Simulation summary

Within PBEsol on HSE06 geometries, the N_O–F_O complex in theta-alumina (charge -1, spin 1/2, on the O site with 3 Al at a mean 1.83 Å and the O site with 4 Al at a mean 1.93 Å, about C1 symmetry, nucleus: Al with 3 O at 1.77 to 1.80 Å and 1 F at 1.82 Å, with the most spin) (remark: this charge is never the stable one) is found to have a ²⁷Al nuclear quadrupole coupling constant (NQCC) of 7.97 MHz and a Voronoi atomic spin population ρ of 0.220 electrons.
Within r2SCAN meta-GGA, an O vacancy near the interface of SiO2 on the polar faces of Al0.25Ga0.75N (1.1 Å into the amorphous SiO2 from interface 2, the N face, (000-1), of Al0.25Ga0.75N against SiO2, total charge 0, reaction: Si-Si + H2O → Si-OH + H-Si) (remark: one path at one site in one model; the bonds that change differ from those named; an end point may not be fully relaxed; more than one step, with one saddle converged; the reactants have a lower arrangement; not checked against measurements) is found to have a forward barrier height of 1.69 eV.
Within HSE06 hybrid DFT, the v_O–Y_Zr complex in ordered Hf₀.₅Zr₀.₅O₂ in #7 (polar orthorhombic phase, Hf and Zr in alternate (001) planes, charge 0, spin 1/2, on the O site with 1 Hf and 2 Zr at a mean 2.11 Å, about C1 symmetry, nucleus: Hf with 6 O at 2.03 to 2.20 Å, with the most spin) (remark: the isotropic part lacks core polarization) is found to have an isotropic component of the ¹⁷⁷Hf hyperfine tensor of 134 MHz and a dipolar ¹⁷⁷Hf hyperfine coupling constant T (A∥ = a_iso + 2T) of 10.3 MHz.
The v_O–v_Hf complex in monoclinic hafnium oxide in #14 (O site with 3 Hf ligands, mean bond length 2.08 Å, net spin moment 2 μB when the charge is +2 and 1 μB when it is +1) was studied in DD-r²SCAN, where its total mass-weighted distortion ΔQ (+2/+1) equals 3.17 amu^½ Å and its max. atomic displacement, +2/+1 equals 0.20 Å.
A C atom (bonded to 3 H and In; one of 3 alike) of intact adsorbed InMe3 on bare anatase TiO2(101) (coverage 0.86 per nm²) was studied in r²SCAN ΔSCF on r²SCAN+rVV10 geometries (remark: its lab check passed, but had no case like this), where its BE(C 1s) relative to E_vac of the surface prior to adsorption (single-line experimental calibration) equals 288.32 eV.
A Moᵢ center in hexagonal vanadium nitride (VN) in #187 was studied in RPBE on r²SCAN geometries (remark: not checked against measurements; it pushes an atom of V off its site), where its dissolution energy of Mo, referenced to bulk Mo equals 10.03 eV.
Within HSE06 on r²SCAN geometries, an In atom (bonded to 5 O; 2.75 Å from the defect) at an O vacancy holding one H (charge +1; as H on metal; the missing O was bonded to 3 In and 1 Ga; nearest metals Ga at 1.8 Å, In at 2.2 Å, In at 2.5 Å, In at 2.8 Å and In at 3.6 Å) in amorphous 10:1:1 indium-gallium-zinc oxide (remark: such values missed their lab check, which had only other elements; a learned potential made the glass; the structure isn't a minimum in HSE06) is found to have an indium-115 quadrupolar coupling C_Q of -201 MHz.
The band of the skeletal bend at CH bonded to two C and Ru (mixed with the antisymmetric Ru-C stretch of CH bonded to two C and Ru; the lower in wavenumber of 2 such; one mode per cell) at the reacting site before the step O-Ru(EtCp)* + N2H4 → O-Ru(NHNH2)* + EtCpH (earlier: Ru(EtCp)(dmpd) binds at O-H and loses dmpd as Hdmpd; dmpd = 2,4-dimethylpentadienyl) on alpha-cristobalite SiO₂ (101) surface carrying 4.9 × 10¹⁴ single silanols/cm² (lateral cell size 1.6 nm²) was studied in r²SCAN+rVV10, where its weight of the assigned motion in the band equals 54 %.
Within r²SCAN on r²SCAN+rVV10 geometries, an O atom (in C12H10Co2O6; bonded to C, and to 2 Al of the surface; one of 2 alike) of reacted dicobalt hexacarbonyl tert-butylacetylene (rearranged) on bare Al(111) surface (adsorbed at a surface density of 0.91 × 10¹⁴ per cm²) (remark: other products may be lower) is found to have a Bader effective charge of oxygen in the ground state of -1.50 e, a Bader charge of O with the core hole (hole charge included) of -0.92 e, a gain in QTAIM electron population of the adsorbate due to the core hole (exaggerates the charge transfer) of 0.48 and a range (max − min) of O 1s shifts over like atoms in the initial-state approximation of 0.10 eV.
One H2O molecule in vitreous ZrSiO₄ (at rest in the lowest-energy site of one cell, centered 2.42 Å from the nearest atom of the pristine glass, shortest contact H–O 1.60 Å) was studied in r²SCAN+rVV10 (remark: a learned potential made the glass; bonds of the glass change; for the intact gas, which may also react with the glass), where its guest harm. vib. freq. (highest, glass fixed) equals 3500 cm-1, its harmonic vibrational frequency of the guest's 2nd highest mode with the glass atoms frozen equals 2950 cm-1, its ω_harm of the guest (3rd highest mode, fixed host) equals 1610 cm-1, its 4th highest harmonic frequency of the guest (host atoms fixed) equals 990 cm-1, its 5th highest harmonic frequency of the guest (host atoms fixed) equals 820 cm-1 and its 6th highest harmonic frequency of the guest (host atoms fixed) equals 610 cm-1.
An O atom (bonded to 2 In and 2 Zn; 3.49 Å from the defect) at an O vacancy with one H 3.4 Å away (charge -1; as H on metal; the missing O was bonded to 1 Ga and 2 Zn; the metals nearest to the vacant site are Zn at 1.6 Å, Zn at 1.7 Å, Zn at 2.1 Å, Zn at 2.2 Å and Zn at 3.3 Å) in amorphous In-Ga-Zn oxide (In:Ga:Zn = 1:1:4) was studied in r2SCAN meta-GGA (remark: such values missed their lab check; a learned potential made the glass; it may ionize in a larger cell; metals trap two of the electrons, and in HSE06 such forms are almost never as stable as charge +1; includes a lasting rearrangement of the glass), where its C_Q(¹⁷O) equals -1.90 MHz and its asymmetry η_Q of the quadrupole coupling tensor equals 0.37.
Within transition-state theory on r²SCAN+rVV10, the reaction Si-O + NH3 → Si-NH2 + H-O of one molecule with one Si-O bond in vitreous La₂Si₂O₇ (at a representative 1.71 Å Si–O bond, with the attacked Si coordinated by 4 O, and the leaving O by 2 Si and 1 La at 88° and 127° to that bond) (remark: not checked against measurements; a learned potential made the glass; other bonds change too; may be several orders of magnitude too high; the search is unsure in glasses with a metal; the highest of 2 saddles; includes the molecule's move from another atom, where it may react more easily; rough, as the saddle's unstable mode wasn't resolved; a higher saddle may lie on the way; no tunnelling or back reaction) is found to have a log₁₀ of the elementary-step rate constant in s⁻¹ once the molecule has reached the bond, at 25 °C of -11.1.